crystal & symmetry & case & method & work function [eV] & expt. \\
\hline
TaMo6 & R-3 & (11-20) surface, 11.8 Å film & HSE06 & 4.2 & - \\
B1 ZrN & - & (001) surface plane, 15.9 Å film & r2SCAN & 2.1 & ZrN (Fm-3m): work function = 3.9 eV \\
Y$_{3}$CuAl$_{3}$Si$_{2}$ & P$\bar{6}$2m & (10$\bar{1}$0) surface plane, 11.9 Å film & HISS & 2.9 & - \\
Pd$_{3}$Cu & P6$_{3}$/mmc & (0001) surface plane, 6.7 Å film & PBEsol & 5.3 & - \\
YbNi$_{2}$Si$_{2}$ & I4/mmm & (100) surface plane, 3.9 Å film & PBEsol & 4.2 & - \\
marcasite-type NiSe$_{2}$ & Pnnm & (100) surface plane, 12.1 Å film & r2SCAN & 5.1 & - \\
TaPt$_{2}$Se$_{3}$Te$_{3}$ & Cm & (010) surface plane, 5.8 Å film & HSE06 & 5.1 & - \\
IrZn$_{2}$Ge & - & film with its surfaces parallel to the (0001) planes, about 8 Å thick (on the ordered crystal's own axes), with Cu for the outermost Zn & r2SCAN & 4.5 & - \\
PtSTe & P21/m & (001) surface, 13.4 Å film & TM & 4.7 & - \\
Pd$_{4}$Au$_{5}$ & I4/mmm & (100) surface plane, 8.5 Å film & HSE06 & 5.1 & - \\
Hf$_{2}$TaSSe$_{5}$ & - & S$_{Se}^{0}$ defect (site 2 of 5) in a sheet, 27-atom cell & r2SCAN+D3(BJ)+SOC & 4.9 & - \\
RhCo$_{2}$Pt & I$\bar{4}$m2 & (100) surface plane, 5.5 Å film & PBEsol & 5.0 & - \\